First-principles data

When Bi interstitial in a-W64B20N16 (relaxed from the largest voids, mean over sites) is calculated with r²SCAN (remark: a learned potential made the glass), the Bader charge of Bi at rest is -0.01 e, the Bader atomic volume of Bi in the relaxed resting position is 21.0 Å³, the on-site magnetic moment of bismuth in its relaxed configuration is 0 μ_B and the separation of the bismuth atom from its closest neighbor in the relaxed state is 2.65 Å.

When Bi on Zr's site in ZrSi2 (Cmcm) is calculated with r²SCAN, the partial charge on bismuth from Bader analysis is 0.41 e, the Bi magnetic moment is 0 μ_B, the relaxation volume is 17.2 Å³ and the shortest bismuth-silicon distance is 2.75 Å.

When Bi interstitial in a-WSi2 (relaxed from the largest voids, mean over sites) is calculated with r²SCAN (remark: a learned potential made the glass), the Bader charge of Bi at rest is 0.19 e, the Bader atomic volume of Bi in the relaxed resting position is 21.8 Å³, the on-site magnetic moment of bismuth in its relaxed configuration is 0 μ_B and the separation of the bismuth atom from its closest neighbor in the relaxed state is 2.69 Å.

When Bi on Ti's site in amorphous Ti35Al15N50 (mean over sites) is calculated with r²SCAN (remark: a learned potential made the glass), the Bader partial charge of bismuth is 0.46 e, the QTAIM atomic volume of Bi is 23.6 Å³, the atomic magnetic moment of Bi is 0 μ_B and the shortest Bi–X distance (X = any atom) is 2.25 Å.